Simulation summary

Within MACE-MPA-0 (machine-learned potential), tetragonal YScO2H2 (space group P-4m2, #115) is found to have an energy of formation of -2.4 eV/atom.

tetragonal SrCu2GeSi (space group I4mm, #107) was studied in MS-PBEl, where its density of states within about 0.2 eV of the Fermi level equals 0.310 states/eV per atom.

Within PBEsol, SrIrRhO6 (space group P312) is found to have a lowest optical phonon at the zone centre (negative if imaginary) of 116.8 cm⁻¹.

Cu2ZnGeTe4 (space group I-42m) was studied in HSEsol, where its calculated band gap equals 0.5 eV.

Within r2SCAN, monoclinic CaMg5Se6 (space group C2/m, #12) (+1% biaxial strain in (100), no Poisson relaxation) is found to have an energy relative to the unstrained cell of 2.027 meV/atom and a mean in-plane stress, positive in tension of 1.480 GPa.

Within MS1, tetragonal Pt5Li (space group P4/mmm, #123) is found to have a calculated band gap of 0.0 eV.

Within rVV10, hexagonal ErHAt2 (space group P63/mmc, #194) is found to have a net moment of 0.7 μB/atom.

Within r2SCAN, tetragonal Zn4As2IBr (space group I-4, #82) (+1.6% biaxial strain in (100), no Poisson relaxation) is found to have an energy relative to the unstrained cell of 3.686 meV/atom and a mean in-plane stress, positive in tension of 1.357 GPa.

rhombohedral RbBa2O6At (space group R-3, #148) was studied in BEEF-vdW, where its calculated band gap equals 1.3 eV.

Within HSE06+D3(BJ), Sb8Te5S7 (space group Pm) is found to have a calculated band gap of 0.9 eV.

TiN (space group P63/mmc) (started as NiAs type) was studied in PBEsol, where its density of states within about 0.2 eV of the Fermi level equals 0.441 states/eV per atom, its mean Fermi velocity equals 4.073 10⁵ m/s, its Drude plasma energy (mean over directions) equals 4.607 eV, its Drude plasma energy (in the basal plane) equals 3.930 eV, its Drude plasma energy (along c) equals 5.726 eV and its resistivity times mean free path, ρλ (mean over directions) equals 10.27 10⁻¹⁶ Ω m². Experimentally, TiN (Fm-3m) has a plasma energy of 7 eV.

rhombohedral BaIrZnIn (space group R3m, #160) was studied in PBEsol, where its resistivity times mean free path, ρλ (mean over directions) equals 18.62 10⁻¹⁶ Ω m², its resistivity times mean free path, ρλ (in the basal plane) equals 15.86 10⁻¹⁶ Ω m², its resistivity times mean free path, ρλ (along c) equals 28.56 10⁻¹⁶ Ω m², its Poisson's ratio (Hill average) equals 0.353, its longitudinal speed of sound in a polycrystal equals 3.162 km/s and its transverse speed of sound in a polycrystal equals 1.505 km/s.

Within PET-OMAD-S (machine-learned potential), TiNiCuAl (space group F-43m) (at 8 GPa) (remark: without LO-TO splitting) is found to have a top optical phonon of 331 cm-1.

Sc4GaN5 (space group Immm) was studied in HISS, where its calculated band gap equals 2.1 eV.

orthorhombic PbCd3SSe3 (space group Pmm2, #25) was studied in PBEsol, where its hole mass (harmonic mean over directions) equals 0.830 m_e.

Within MS0, trigonal AlLaNi2As2 (space group P-3m1, #164) is found to have a volume of 16 Å³/atom.